First-principles data

## isolated Co atom adsorbed at the B-type ledge of Zr(0001) (triangular microfacet geometry)
PBEsol results
remark: the same calculation in r2SCAN+rVV10 missed its lab check on barriers; functionals disagree on its spin
hopping barrier along the step's foot: 0.029 eV
barrier for descending the step by a hop, from its upper edge: 1.303 eV
Ehrlich-Schwoebel barrier by a hop (descent saddle less terrace saddle): 0.911 eV

## single Cu atom adsorbed at an A-type, square-microfaceted step of Ti(0001)
PBEsol results
remark: the same calculation in r2SCAN+rVV10 missed its lab check on barriers; the program warned about an electronic state
hopping barrier along the step's foot: 0.311 eV

## isolated Pd atom adsorbed at the B-type ledge of Hf(0001) (triangular microfacet geometry)
RPBE results
remark: the same calculation in r2SCAN+rVV10 missed its lab check on barriers; the program warned about an electronic state
hopping barrier along the step's foot: 0.141 eV
barrier for descending the step by a hop, from its upper edge: 1.225 eV
Ehrlich-Schwoebel barrier by a hop (descent saddle less terrace saddle): 0.975 eV